Formula & Space group & Case & Theory & Calculated bandgap energy [eV] & measured \\
\hline
cubic RbSrIrH₆ & F4̄3m & at the lattice parameters of CsSrIrH₆ & DFT-HSE06 & 4.38 & - \\
orthorhombic ordered TiAuIn₀.₅Ga₁.₅ & Fmmm & - & DFT-HSE06 & 0.00 & - \\
Cs2Sb2STe2Se & P1 & - & r²SCAN+SOC & 1.46 & - \\
orthorhombic HfSc₃Ir₂ & Fmm2 & at the lattice parameters of HfSc₃Co₂ & HSEsol & 0.00 & - \\
Cu2HgGeSSe3 & Cm & at 2 GPa & r²SCAN0 & 1.64 & - \\
CeSnO4 & P4/mmm & -1.5% biaxial strain in the (001) plane & DFT-HSE06 & 2.22 & - \\
orthorhombic ordered Mg₀.₅Zn₀.₅O & Pmc2₁ & - & MS0 & 2.51 & Mg0.5Zn0.5O (alloy): band gap 4.5 eV (film) \\
tetragonal Y₈Si₅C & I4̄ & -1.2% isotropic strain within the (001) plane & DFT-HSE06 & 0.00 & - \\
tetragonal RbKMgH₄ & I4mm & - & DFT-r2SCAN & 3.88 & - \\
tetragonal Y₃Rh₂Ag & P4/mmm & -1.5% isotropic strain within the (001) plane & DFT-HSE06 & 0.00 & - \\
Re3N & P-6m2 & - & HISS & 0.00 & - \\
monoclinic Na₂LaScSeS₃ & Pm & ε_biax = +2% in the (010) plane, all other strains zero & r²SCAN+rVV10 & 2.26 & - \\